First-principles data

formula & symmetry & functional & remark & net moment [μB/atom] \\
\hline
Cd$_2$ZnTe$_2$Se & No. 119 & r2SCAN+rVV10 & - & 0.0 \\
HfPd$_2$Cd & No. 225 & r²SCAN & - & 0.0 \\
V6Fe7 & R-3m & r²SCAN & - & 0.6 \\
CrSb$_2$S$_4$Br & No. 12 & r²SCAN & - & 0.0 \\
Nb3Cr3N & Fd-3m & r²SCAN & - & 0.1 \\
Ba3Ag4Au4 & Immm & r²SCAN & - & 0.0 \\
Al$_2$GeTe & No. 122 & HSE06+D3 & - & 0.0 \\
SbSiTe3 & R-3 & HSE06+D3 & - & 0.0 \\
Na$_2$LiUO$_4$ & No. 139 & r²SCAN & - & 0.0 \\
rhombohedral lead metaniobate & No. 160 & r2SCAN+rVV10 & - & 0.0 \\
phenakite-type lithium selenate & - & r²SCAN & - & 0.0 \\
KTaB$_2$O$_6$ & No. 31 & r²SCAN & - & 0.0 \\
ScPt2In2 & Pmmn & r2SCAN+rVV10 & - & 0.0 \\
Ge$_5$Te$_6$ & No. 166 & r²SCAN & - & 0.0 \\
CuInSiSe$_4$ & No. 82 & r2SCAN+rVV10 & - & 0.0 \\
HgSn3SbAs & P21/m & r2SCAN+rVV10 & - & 0.0 \\
ordered Zr$_{0.75}$Ti$_{0.25}$SnO$_3$ & No. 6 & r2SCANh & - & 0.0 \\
Si3As4 & I-42m & r2SCAN+rVV10 & - & 0.0 \\
Co$_2$GaGe$_2$ & No. 164 & r²SCAN & - & 0.0 \\
Ge3Te4 & Pna21 & HSEsol & - & 0.0 \\
Y2ZrO5 & Pnma & r²SCAN & - & 0.0 \\
Ca$_3$Pr$_2$Pb$_4$ & No. 14 & r²SCAN & 4f moments left out & 0.0 \\
Cl$_6$K$_2$Ru & C2/m & r²SCAN & - & 0.0 \\
BaSr2Y2Cu2PtO10 & Cm & r2SCAN+U & - & 0.0 \\